one adsorbed Rh atom at a B-type step (triangular microfacet) of Rh(111) with an alternating Rh–Ta step edge was studied in transition-state theory on RPBE with PBEsol's prefactor (remark: the same calculation in r2SCAN+rVV10 missed its lab check on barriers; the added element's arrangement is assumed), where its adatom jump rate per path on the terrace at 25 °C equals 6.1e+08 s⁻¹, its adatom jump rate per path on the terrace at 100 °C equals 3.2e+09 s⁻¹, its adatom jump rate per path on the terrace at 250 °C equals 2.1e+10 s⁻¹ and its adatom jump rate per path on the terrace at 400 °C equals 6.1e+10 s⁻¹. CH₃CH₂CH₂* → CH₃CH₂CH* + H* on Ru(10-15) was studied in rev-vdW-DF2 (remark: this method missed its lab check), where its transition-state energy relative to the adsorbed reactant equals 0.50 eV. aqueous [Au(C2H3N3)(H2O)3]³⁺ (square planar, singlet, ligand bound by 1 ring N, protonated at ring N; ligand, in any protonation state: 1,2,4-triazole) was studied in B3LYP-D4/C-PCM with no outer waters, where its bond distance between the gold centre and the N donor in the ligand ring equals 1.986 Å, its shortest bond distance between gold and an aqua ligand equals 2.008 Å and its length of the longest gold–water bond equals 2.035 Å. An O atom (bonded to 1 In and 2 Ga; 4.00 Å from the defect) at interstitial H (charge -1; as H on metal; nearest metals In at 2.0 Å, Ga at 2.1 Å, In at 2.2 Å, Ga at 2.6 Å and Ga at 3.0 Å) in amorphous In-Ga-Zn-O (In:Ga:Zn = 2:2:1) was studied in LAK on r2SCAN geometries (remark: such values missed their lab check; a learned potential made the glass; usually not the lowest form at this charge), where its ¹⁷O C_Q equals -4.20 MHz. Mg_Ga at the ESF on the (111) plane in gallium(III) arsenide (F-43m) (in the q = -1 charge state) was studied in HSE06 on r2SCAN geometries (VASP) (remark: not checked against measurements; uncertain by about 0.005 eV from the potential step across the fault), where its dopant segregation energy at the site closest to the fault plane, taken from the side of the polar fault with the lower dopant energy, negative values meaning segregation is favored equals -0.013 eV and its dopant segregation energy at the most favorable site near the fault, taken from the side of the polar fault with the lower dopant energy, negative values meaning segregation is favored equals -0.024 eV. The reaction Ga (second layer) + Si (top layer) → Ga (top layer) + Si (second layer) (direct exchange between the top two layers; the two bonded atoms swap places directly, with no adatom or vacancy to help) on clean Si(001)-(2×1) under −1.5% biaxial strain (surface cell area 2.29 nm²) was studied in r2SCAN+rVV10 (remark: not checked against measurements), where its reaction energy equals -0.52 eV and its reaction energy to the product, at the best site found equals -0.67 eV. one F atom replacing one O atom in amorphous Ga-Zn oxide (Ga:Zn atomic ratio 1:5) (fourfold oxygen site, Zn–O bonds of 1.96, 2.00, 2.02 and 2.03 Å before substitution, ε_F at the CBM, ½F₂ and ½O₂ as references) was studied in HSE06 (remark: a learned potential made the glass; not checked against measurements; one site in one model; the ion has left its site, so it's more like an interstitial near a neutral vacancy), where its E^f (q = -1) equals 0.62 eV. A Zn atom (neighbours O at 1.92, 1.96 and 1.98 Å; H at 1.74 Å; nearest metal Zn at 2.80 Å; 1.74 Å from the defect) at an O vacancy holding one H (charge +1; as H on metal; the missing O was bonded to 4 Zn; nearest metals Zn at 2.0 Å, Zn at 2.0 Å, Zn at 2.0 Å, Zn at 3.0 Å and Zn at 3.4 Å) in amorphous In-Ga-Zn-O (In:Ga:Zn = 1:1:4) was studied in r²SCAN (remark: such values missed their lab check; a learned potential made the glass), where its C_Q (e²qQ/h) of ⁶⁷Zn equals -12.7 MHz and its asymmetry η_Q of the quadrupole coupling tensor equals 0.32. Within PBEsol, a substitutional P dopant in elemental silver (remark: this method missed its lab check) is found to have a V_rel of -1.1 Å^3, a biaxial strain coefficient of the formation energy, (111) plane, tensile strain positive of 9 meV/% and a strain derivative of the defect formation energy under uniaxial tension along [100] of 1 meV/%. a free-standing wurtzite (P6_3mc) GaN(0001) slab with 6 cation layers (2×2 in-plane supercell, A = 35 Å², 3 NH₂⁻ added to the positive termination and an equal number of H⁺ to the negative one) was studied in r2SCAN on r2SCAN+rVV10 geometries (remark: not checked against measurements), where its E_surf (mean of both faces, relative to the crystal and free NH3 at 0 K) equals 0.45 J m-2, its energy with respect to bulk wurtzite (P63mc) and gas-phase NH₃ at 0 K equals 82.6 meV per cation and its total-energy change per pair of compensating surface charges, relative to the bare film, with NH₃ consumed (negative if favored) equals -4.158 eV. gaseous SeMe(NCO) was studied in PBE0-D3(BJ), where its d(Se-C), centre to ligand equals 1.927 Å, its d(Se-N), centre to ligand equals 1.837 Å, its IAO net atomic charge on the central selenium atom equals 0.40 e and its Bader charge of the central Se atom equals 0.56 e. Within PBEsol, interstitial F (Fᵢ) diffusion in niobium metal (path: the lowest for long-range travel) (remark: an unconfirmed saddle; this method missed its lab check) is found to have a ΔP_min, lowest principal value of the transition-state elastic dipole tensor less the orientational average of the ground-state one (P > 0 for expansion) of 0.4 eV, an intermediate principal value of the saddle-point elastic dipole tensor relative to the orientation-averaged ground state (positive = expansive) of 2.7 eV and a largest principal value of the saddle-point elastic dipole tensor relative to the orientationally averaged ground-state dipole tensor (positive for lattice expansion) of 2.7 eV. Within HSE06-D3(BJ)//r2SCAN+rVV10 with a ωB97M-V cluster correction, the etch step (*O)2SiF2 + HCl(g) → (*O)SiClF2 + *OH (HCl breaking the Si-O back bond) on α-quartz SiO₂(0001) at a coverage of 9.7 F nm⁻² (1.44 nm² supercell) (remark: r2SCAN+rVV10 missed its lab check on barriers) is found to have an activation energy from the adsorbed state of 1.59 eV, a relative TS energy (separated reactants = 0) of 1.39 eV, an E_a (reverse) of 0.78 eV and a largest energy rise from any state to a later one on the reaction profile (overall barrier) of 1.59 eV. An Al self-interstitial in Al₃Ru₂ (I4/mmm) was studied in PBEsol (remark: the same calculation in r2SCAN missed its lab check on diffusion in compounds; uses lower magnetic states in which it wasn't relaxed), where its migration barrier perpendicular to the c axis equals 0.01 eV and its activation energy for diffusion in the basal plane (formation + migration), stoichiometric crystal at 300 °C equals 5.15 eV. A freestanding 0.54 nm thick membrane with (111) surface orientation, made of rhodium silicide (P2₁3) (thickness: 8 atomic layers, surfaces: nonequivalent, top termination: Rh, cut 0.81 Å above the next Si layer) was studied in r²SCAN (remark: this method missed its lab check on elements' work functions), where its average work function of the top and bottom surfaces equals 4.86 eV. Within PBEsol, the Cd solute atom at the (100) surface of nickel (Fm-3m) (Cd adsorbed on the terrace of unreconstructed stepped (9 -1 1), with 11.0 Å terraces and step edges parallel to [011], one adatom every 7.3 Å along the step direction) is found to have a Cd site moment, m(Cd) of 0.0 μ_B. solid Ti(C5Me5)(C7H15N2)(Me)2 (C7H15N2 has SMILES CCN=C[N-]C(C)(C)C) (hypothetical molecular crystal isostructural with the Zr analogue, space group P21/c, 4 f.u. per primitive cell, ordered approximation to a disordered crystal) was studied in rev-vdW-DF2, where its D_calc equals 1.192 g/cm³ and its cell edge length parallel to the unique axis equals 11.595 Å. Within HSE06 on r2SCAN geometries, the O atom (of those within 4 Å) whose 1s level changes most at interstitial H (charge -1) in low-density amorphous structure of InGaZnO₄ at 5.24 grams per cubic centimetre (remark: such values missed their lab check; a learned potential made the glass; some sites aren't minima in HSE06; some sites include a lasting rearrangement of the glass; most sites probably have a lower form) is found to have a ¹⁷O NMR quadrupolar coupling magnitude abs(C_Q), averaged over 32 sites of 4.14 MHz, an unsigned ¹⁷O QCC (C_Q), min. over 32 sites of 1.40 MHz, a highest absolute value of C_Q(¹⁷O) across 32 sites of 5.86 MHz, a SD (1σ) of abs(C_Q) for ¹⁷O over 32 sites of 1.11 MHz, an average absolute ¹⁷O quadrupole coupling constant C_Q for the 4 sites where O is bonded to 2 Ga and 1 Zn of 5.16 MHz and an average absolute ¹⁷O quadrupole coupling constant C_Q for the 4 sites where O is bonded to 1 Ga and 2 Zn of 4.14 MHz. an interstitial N2 molecule in amorphous In-Ga oxide (In:Ga = 1:1) (at a site beside a void where it rests at charge 0 as an N2 molecule, with N bonded to no metal, and N bonded to no metal, Fermi level at the conduction band minimum, against N2 gas) was studied in HISS (remark: a learned potential made the glass; not checked against measurements; without dispersion; one site in one model), where its E^f (q = 0) equals 0.86 eV. Mo(321) with adsorbed Mo(CO) was studied in rev-vdW-DF2 (remark: this method missed its lab check), where its formation energy relative to Mo(s), CH₄(g), H₂O(g) and H₂(g) equals 0.83 eV. Within ωB97M-V//ωB97X-D3(BJ), gaseous HfF3Cl (name: chlorotrifluorohafnium) is found to have an E(cation, optimized) − E(cation, neutral geometry) of -0.58 eV. the gas-phase dissociative ionization e⁻ + SiMe2Cl → SiMe2⁺ + Cl + 2 e⁻ was studied in PBE0-D3(BJ)//ωB97X-D3(BJ) (remark: not checked against measurements), where its thermochemical threshold E_th(0 K) equals 11.54 eV. a shorted metal-ferroelectric-metal structure of Pca2_1 Hf₀.₅Zr₀.₅O₂(001) with Hf-terminated HfN(111) as top and bottom electrodes (8 cation planes thick, ordered alloy, rock-salt HfN strained to fit the film, abrupt single-domain model, polarization counted from cubic fluorite, at the interface that the polarization points toward) was studied in r2SCAN+rVV10 (remark: not checked against measurements; the electrode is strained by up to 5.3%; the film became distorted at an interface; the film reconstructed here), where its N_contacts/A for O(film)–Hf(electrode) equals 22.7 per nm², its length of the shortest contact between oxygen in the film and hafnium in the electrode equals 2.17 Å, its average length of interfacial contacts between O atoms of the film and Hf atoms of the electrode equals 2.26 Å, its areal density of Hf(film)–Hf(electrode) contacts equals 12.6 per nm², its closest-contact distance d_min from film-side Hf to electrode-side Hf equals 3.02 Å and its mean Hf–Hf contact length across the film/electrode interface equals 3.35 Å. Within PBEsol, the band of the rock of NH2 bonded to Si (the higher in wavenumber of 2 such; one mode per cell) at the reacting site after the step N-H* + HfCp(NMe2)3 → N-Hf(C5H5)(NMe2)2* + HNMe2 on β-Si3N4(0001) with 6.0 NH2 and 6.0 NH per nm² (1.5 nm² cell) (remark: not checked against measurements; the product may have lower forms) is found to have an IR intensity per cell with the field normal to the surface of 2.5 km/mol. Ru on Zr's site in monoclinic ZrO2 (P21/c) (in its lowest form at each charge) was studied in r²SCAN (remark: not checked against measurements), where its trace of the relaxation volume tensor for q = +1, E_F at the VBM equals -2.7 Å^3 and its relaxation volume for q = +1, E_F at the CBM equals -2.5 Å^3. Within r²SCAN, an O atom (bonded to 1 In, 1 Ga and 1 Zn; 3.51 Å from the defect) at an O vacancy (charge 0; the missing O was bonded to 1 In, 2 Ga and 1 Zn; nearest metals In at 1.7 Å, Ga at 2.0 Å, Zn at 2.1 Å, Ga at 2.2 Å and In at 3.7 Å) in amorphous In-Ga-Zn oxide (In:Ga:Zn = 3:1:2) (remark: not checked against measurements; a learned potential made the glass; it may ionize in a larger cell; with the core hole its sign may differ) is found to have an initial-state O 1s core-level shift (CLS) from the mean O binding energy in the defect-free film of -0.25 eV and an initial-state ΔBE(O 1s) vs. the same atom without the defect of -0.02 eV. Si–O bond cleavage in Si(OSiH₃)(OH)F-OSiH₃ (a cluster model of SiO₂) by HF in aqueous solution (associative attack at 1 molar etchant, with 3 more water molecules included explicitly) was studied in r2SCAN-D4/SMD//B3LYP-D4 (remark: this method missed its lab check), where its relative Gibbs energy of the post-reaction complex (25 °C, separated reactants as zero) equals 17.7 kJ mol⁻¹. hydrolysis of the In–P bond in the InP cluster model In(OH)₂(H₂O)-PH₂ by H2O in aqueous solution (1 further explicit water, in pure water, hydrolysis) was studied in LC-ωPBE-D3(BJ)/SMD//B3LYP-D4 (remark: this method missed its lab check; the change with temperature is unreliable; the metal has fewer neighbors than in many solids, so may react far more easily than its film; the metal may hold too few waters; ωB97M-V's barriers on metals are below measured ones), where its log10 k (Eyring, per bond, k in s⁻¹, 80 °C, pure water) equals -0.6 and its log10 k (Eyring, per bond, k in s⁻¹, 160 °C, pure water) equals 0.5. Within harmonic transition-state theory on optB88-vdW//rev-vdW-DF2, the elementary step SiH₂OCH(CH₂N(CH₃)₂)(CH₃)* → SiH₂* + dmap* over Ni-terminated δ-Ni₂Si(100) in the b < a < c setting (dmap: 1-dimethylamino-2-propoxide) (remark: the same calculation in rev-vdW-DF2 missed its lab check on barriers; a much lower path may exist) is found to have a lg(k_fwd/s⁻¹) at 200 °C of 0.3, a lg(k_fwd/s⁻¹) at 300 °C of 2.5, a lg(k_fwd/s⁻¹) at 400 °C of 4.0 and a log10 of the site-normalized backward rate constant in s⁻¹ at unit coverages, 300 °C of 6.9. Within r²SCAN, wurtzite-type GaN with yttrium substituted on 16.7% of the cation sites (biaxially strained (-2%) (0001) film, single Ga₄₀Y₈N₄₈ SQS, coherent polarization reversal through the layered hexagonal phase) (remark: the same calculation in r2SCAN+rVV10 missed its lab check; real films switch at far lower fields) is found to have an intrinsic switching field from the maximum slope of the energy path, forward of 46.1 MV/cm and an ideal coercive field from the steepest point of the switching energy profile, backward of 44.6 MV/cm. An F atom (bonded to Ti of the surface; one of 2 alike) of reacted F2 (split into 2 × F (on Ti)) on clean C54 TiSi₂(001) surface (adsorbate coverage of 0.64 per nm²) was studied in RPBE ΔSCF on r2SCAN+rVV10 geometries (remark: not checked against measurements; the thin slab distorts; the surface is metastable, as it has a lower form; other products may be lower), where its F 1s BE shift vs. F bound to F in F₂(g), with the adsorbate-free surface's work function added equals -9.27 eV. the reaction SiCl₂(NH₃)(g) + e⁻ → SiCl₂⁺(g) + NH₃(g) + 2e⁻ was studied in B2GP-PLYP-D3(BJ)//ωB97X-D3(BJ) (remark: not checked against measurements), where its thermochemical threshold E_th(0 K) equals 10.36 eV.